First-principles data

1. TiSi3O8 [C2/m, no. 12]: rigid-ion Morse (force field) volume per atom 8.9 Å³/atom
2. TiC [P6_3mc, no. 186]: DFT-r2SCAN frequency of the lowest Γ-point optical mode (negative values denote imaginary frequencies) -51.97 1/cm
3. GeScInTe4 [R3m, no. 160]: PET-MAD-S 1.6 (machine-learned potential) (remark: doubtful: it includes the strain energy of another functional's geometry) formation enthalpy -0.64 eV atom⁻¹
4. MgSiAs2 [R-3m], +1% biaxial strain in the (0001) plane: MACE-MPA-0 (machine-learned potential) (remark: without LO-TO splitting) ω_max(Γ) 279 1/cm